r2SCAN+U predicts that Mg3V2O8 [Cmce] has an incompressibility of 121 GPa.
r2SCAN gives a neutral vacant N site (VN) in ScTiN₂ (scandium titanium nitride) [#141] (N-rich limit) a formation energy E_f of 3.67 eV.
r2SCAN gives the (001) surface of HfGa2Al [I-4m2] an E_surf of 1.72 J/m2.
r2SCAN gives CsKSi₂ (cesium potassium silicide) [#146] a V/N of 35.7 Å^3/atom.
HSE06 predicts that Li₃TaTe₄ (lithium tantalum telluride) [#215] has a calculated band-gap energy of 2.43 eV.
band alignment in G0W0 (on r2SCAN's bands) gives the (001) face of BiMoO₄Cl [#12] a G₀W₀ ionisation potential (IP) of 8.94 eV and a G0W0 electron affinity of the most stable surface of 6.25 eV.
r2SCAN gives the (103) face of Cd-Pb-Bi compound Cd₂Pb₃Bi [#141] an E_surf of 0.32 J/m2.
In the lab, (In0.25Ga0.75)2O3 (alloy) shows a band gap of 4.55 eV (PLD film). evGW0 gives InGa3O6 [P-1] a calculated band-gap energy of 4.63 eV.
r2SCAN gives the (203) face of Fe₃AlN₄ (iron aluminum nitride) [#115] (remark: may be polar) an E_surf of 1.89 J/m2.
LDA predicts that Sc6Ta2C7 [Fm-3m] (remark: the magnetic order is undecided) has a maximum local moment m_max of 0.03 μB, a J_s of 0.04 T and a magnitude of the spin polarization at the Fermi level of 61 %.
When GaAs0.5Sb0.5 (alloy, F-43m) is measured, the band gap is 0.81 eV. HSE06 gives CuAu-I-type Ga₂SbAs a calculated direct band gap of 0.66 eV.
the study of a defect (r2SCAN+rVV10, against HSE06's band edges) predicts that a Li interstitial (Liᵢ) in indium(III) selenide [#160] has an E_f(defect) at E_F = (E_V + E_C)/2 for the most favorable chemical potentials of 0.02 eV and a midgap interstitial formation energy E_form relative to the elemental phase of -2.06 eV.
r2SCAN+rVV10 predicts that Ca₂CuSbTe [#194] has a modulus of rigidity (G) of 35 GPa and a Young's modulus of 86 GPa.
r2SCAN predicts that K₆PdPt(HSO₃)₂(SO₃)₂Cl₄ [#1] has a V/N of 18.4 Å^3/atom.
HSE06 predicts that HfB₂O₅ [#15] has a calculated band-gap energy of 6.56 eV.
r2SCAN gives TcAlGe (technetium aluminum germanide) [#63] a magnetization M of 0.00 μB per atom.
r2SCAN+rVV10 gives CsY₁₆Ni₁₄Bi₁₄Te₄ [#6] an E_f of -0.88 eV per atom.
HSE06 predicts that Mg₂ZnO₃ (magnesium zinc oxide) [#139] has a calculated band-gap energy of 4.31 eV.
r2SCAN predicts that YAgO₂ (yttrium silver oxide) [#166] has an electron density-of-states effective mass of 0.70 m_0, a hole density-of-states effective mass of 8.97 m_0, a smallest vertical gap to the next band up among states near the conduction band edge of 3.14 eV, an effective electron mass m_n* in the direction of lowest mass of 0.39 m_0, a m*_e along the heaviest axis of 0.98 m_0 and an energy separation between the CBM and the opposite-spin conduction band edge of 0.00 eV.
r2SCAN predicts that Ba6SrNi2W3O18 [P-3m1] has a calculated band-gap energy of 2.95 eV.
r2SCAN+rVV10 gives MgHgCd₂Se₄ (magnesium mercury cadmium selenide) [#121] a V/N of 27.9 Å^3/atom.
r2SCAN predicts that Zr3O3N2 [C2/c] has an E_f of -2.85 eV per atom.
r2SCAN predicts that Ta₂FeCo₅B₂ (tantalum iron cobalt boride) [#127] has a modulus of rigidity (G) of 149 GPa and a Young's modulus of 373 GPa.
RPBE predicts that the (100) face of Ba₄ZnO (barium zinc oxide) [#63] has a RPBE molecular adsorption energy of N₂ of -0.77 eV.
r2SCAN predicts that LaTiGe (lanthanum titanium germanide) [#129] (elements: metals) has a lowest E_f (antisite pair) of 2.64 eV.
r2SCAN+rVV10 gives La₃Zn₃As₃N₂ [#11] an E_f of -1.07 eV per atom.
r2SCAN+U gives La24V7BO48 [Pm] (remark: the magnetic order is undecided) a maximum local moment m_max of 1.43 μB, a J_s of 0.13 T and an energy advantage of parallel spin alignment over the best alternative arrangement of 0.0 meV per magnetic atom.
r2SCAN+rVV10 predicts that GeSbO₃(AsO₄) [#4] has an E_f of -1.51 eV per atom.
r2SCAN predicts that Mn2FeOs2Ir [P4/mmm] has an E_f of -0.13 eV per atom.
r2SCAN predicts that the Mn-Cu-Al compound Mn₉Cu₂Al₅ [#99] has a maximum local moment m_max of 3.66 μB, a J_s of 0.33 T and a magnitude of the spin polarization at the Fermi level of 57 %.
r2SCAN+rVV10 gives the (0001) face of InCrNbO₇ (indium chromium niobium oxide) [#147] an E_vac − E_VBM (semilocal DFT) of 9.27 eV and a depth of the conduction band minimum below the vacuum level in semilocal DFT of 6.97 eV.
HSE06 gives NiPdF₈ (nickel palladium fluoride) [#5] a calculated band-gap energy of 2.49 eV.